Computed values

Q: What does DFT-r2SCAN give for SrMg2AuSn (I4mm)?
A: The mean Sr Bader volume is 21.2 Å³, the mean Mg Bader volume is 8.1 Å³, the mean Au Bader volume is 44.3 Å³ and the mean Sn Bader volume is 46.9 Å³.

Q: What does DFT-r2SCAN give for AlIrO4 (Cmmm, No. 65)?
A: The mean Al Bader volume is 3.3 Å³, the mean Ir Bader volume is 11.0 Å³ and the mean O Bader volume is 11.2 Å³.